Computed values

bond cleavage in BH3* to yield BH2* and H* on Rh(111) with an acetylacetonate adlayer of 1.9 ligands nm⁻², 1.57 nm² cell, acac: acetylacetonate; r2SCAN+rVV10//rev-vdW-DF2 (remark: not checked against measurements; the slab's lower magnetic state isn't used); reaction energy (each species adsorbed separately) -0.12 eV
α-cristobalite SiO2(101) with 4.9 single silanols per nm², etch step (*O)3Si(OH) + HF(g) + NH3(g) → (*O)3SiF + H2O(g) + NH3(g) (HF replacing OH, with NH3 as the proton's relay), 1.63 nm² cell; r2SCAN+rVV10 (remark: not checked against measurements); reaction energy (from the separated reactants to the separated products) -0.34 eV; reaction energy (from the separated reactants to the adsorbed products, before desorption) -1.40 eV; desorption energy of both gaseous products 1.06 eV
reaction HCOOH* → HCO* + OH* on Ru(0001) precovered with 1.3 hfac per nm², 1.59 nm² cell, hfac: hexafluoroacetylacetonate; RPBE//rev-vdW-DF2 (remark: not checked against measurements; an adsorbed state may be short-lived); reaction energy (each species adsorbed separately) -0.05 eV
surface step NH3* + I* → NH2* + HI* on the Al/Cu-terminated (101) surface of θ-CuAl2; r2SCAN+rVV10//rev-vdW-DF2 (remark: not checked against measurements); reaction energy (each species adsorbed separately) 1.52 eV
As2Se3 (amorphous), reaction As-As + HF → As-F + H-As of one molecule with one As-As bond, representative site, As–As bond 2.46 Å, attacked As bound to 2 Se and 1 As, leaving As bound to 2 Se and 1 As at 88° and 105° to the bond; r2SCAN on r2SCAN+rVV10 geometries (remark: the same calculation in r2SCAN+rVV10 missed its lab check on reaction energies; a learned potential made the glass); reaction energy (from the free gas and the empty glass, negative if favourable) 0.60 eV
the reaction cyclo[CH(SiI3)CHCHCHCH]* → cyclo[CH(SiI2)CHCHCHCH]* + I* on Si/Ti-terminated C54-TiSi2(131) (axes a < b < c); r2SCAN+rVV10//rev-vdW-DF2 (remark: not checked against measurements); reaction energy (each species adsorbed separately) -2.32 eV
elementary step Si2H6* → SiH3SiH2* + H* on F-covered Mo(110) with 7.1 preadsorbed F atoms per nm², slab area 1.12 × 10⁻¹⁴ cm² per cell; optB88-vdW//rev-vdW-DF2 (remark: not checked against measurements; the layer rearranges into a higher form than its reference, and a lower one may exist; an adsorbate has partly split; an adsorbed state may be short-lived; it may split as it lands); reaction energy (each species adsorbed separately) -0.04 eV
otherwise H-covered Ge(001)-2×1, reaction BCl2* + H* → BCl* + HCl(g) (elimination from an adsorbed fragment; the group's Cl leaves with the other site's H, and its B atom bonds to that site) at neighbouring atoms of two dimers in one row (Ge-BCl2 and Ge-H), 2.56 nm² cell; r2SCAN+rVV10 (remark: not checked against measurements); reaction energy (to the separated products) 2.25 eV; reaction energy (to the adsorbed products, before desorption) 2.03 eV; desorption energy of the gaseous product 0.22 eV
ligand dissociation step AlH(acac)(ad) → AlH(ad) + acac(ad) on the Al/Ru-terminated (110) face of RuAl, acac: acetylacetonate; r2SCAN+rVV10//rev-vdW-DF2 (remark: this method puts whole depositions too far uphill; the slab's lower magnetic state isn't used); reaction energy (each species adsorbed separately) 0.92 eV
SiH3Cl* → SiH2Cl* + H* on Mo-precovered, Si-terminated tetragonal MoSi2(112) (19.4 Mo/nm²), slab area 1.24 × 10⁻¹⁴ cm² per cell; optB88-vdW//rev-vdW-DF2 (remark: not checked against measurements; an adsorbed state may be short-lived; it may split as it lands); reaction energy (each species adsorbed separately) -2.10 eV
otherwise clean Si(001)-(2×1) with rebonded SB step edges, reaction Cl* + H* → HCl(g) (recombinative desorption) at the two atoms of the upper terrace's last dimer (Ge-Cl and Ge-H), slab model with a 4.73 nm² lateral cell; RPBE//r2SCAN+rVV10 (remark: not checked against measurements; a structure isn't fully relaxed; the steps were kept buckled, though a level form with spins is lower in some methods); reaction energy (to the separated products) 1.32 eV; reaction energy (to the adsorbed products, before desorption) 1.42 eV; desorption energy of the gaseous product -0.10 eV
the reaction ZrCl4* + H* → ZrCl3* + HCl* on Al-terminated D023-ZrAl3(110); r2SCAN+rVV10//rev-vdW-DF2 (remark: this method puts whole depositions too far uphill); reaction energy (each species adsorbed separately) 2.53 eV
step Si(CH3)2* → SiCH3* + CH3* on the (001) surface of η2-CuAl (b < c < a) with Al/Cu termination; r2SCAN+rVV10//rev-vdW-DF2 (remark: not checked against measurements); reaction energy (each species adsorbed separately) -0.39 eV
CCN(ads) → CN(ads) + C(ads) on mixed-terminated (Ni/Si) NiSi(111); r2SCAN+rVV10//rev-vdW-DF2 (remark: not checked against measurements; the surface itself rearranges); reaction energy (each species adsorbed separately) 0.54 eV
tungsten (110) surface with half a monolayer of oxygen adsorbed in three-fold hollows in a (2×1) pattern, reaction Si2Cl6 → SiCl3* + SiCl3* (dissociative adsorption; SiCl3 = trichlorosilyl), slab model with a 1.13 nm² lateral cell; RPBE//r2SCAN+rVV10 (remark: not checked against measurements); reaction energy (from the separated reactants to the product) 1.22 eV; reaction energy (from the separated reactants to the product, at the best site found) 0.38 eV
GaN(0001) with 0.75 ML Cl (relative to top-layer Ga), etch step *GaCl + *N + HF(g) + HF(g) → *GaCl-F + *N-H + HF(g), where F is shared with Ga and Ga (HF splitting its H-F bond over GaCl and N, with a second HF as the proton's relay), N site with initial N–Ga bond lengths of 1.93, 1.94, 1.95 and 1.98 Å, cell area 1.05 nm²; rev-vdW-DF2//r2SCAN+rVV10 (remark: not checked against measurements; other bonds change too; the polar slab has an unscreened field; the product isn't quite the equation's); reaction energy (from the separated reactants to the separated products) 0.79 eV; reaction energy (from the separated reactants to the adsorbed products, before desorption) 0.71 eV